amorphous InGaZnO4 (cooled at 270 K/ps), Zn atom (bonded to 4 O; 2.47 Å from the defect) at an O vacancy holding two H (charge +2; as one H on metal and a hydroxyl; the missing O was bonded to 1 In, 1 Ga and 2 Zn; nearest metals Ga at 1.8 Å, Zn at 2.1 Å, In at 2.3 Å, Zn at 2.5 Å and Zn at 3.3 Å) by HSE06 on r²SCAN geometries (remark: such values missed their lab check; a learned potential made the glass) -> nuclear quadrupole coupling constant C_Q of ⁶⁷Zn -20.4 MHz